Computed values

Crystal; Symmetry; System; Theory; Electron affinity (EA) [eV]
vacancy-ordered double perovskite Cs2PtCl6; Fm-3m; (110) surface, ending in 2 Cl over Cs2PtCl2, from the bulk band edges; r2SCAN+rVV10; 5.2